Simulation summary

With r2SCAN+U, we obtain for CsMoP2O7 (P21/c) a magnetic moment of 0.00 Bohr magnetons per atom.

Calculations on ZrCu₂BaSe₄ (C2/m) with r2SCAN+rVV10 yield a magnetic moment of 0.00 Bohr magnetons per atom.

Calculations on RhOF (Pmmn) with r2SCAN+D4 yield a magnetic moment of 0.00 Bohr magnetons per atom.

With r2SCAN, we obtain for NbK₃As₂ (Ibam) a magnetic moment of 0.00 Bohr magnetons per atom.

Calculations on NaTl-type ZnLi with PBE yield a magnetic moment of 0.00 Bohr magnetons per atom.

With r2SCAN, we obtain for Lu2InH (I-4m2) a magnetic moment of 0.05 Bohr magnetons per atom.

Calculations on YLiTe₂ (P4̄2₁m) with r2SCAN+rVV10 yield a magnetic moment of 0.00 Bohr magnetons per atom.

With r2SCAN, we obtain for BaNi3Sb3 (Pm-3) a magnetic moment of 0.00 Bohr magnetons per atom.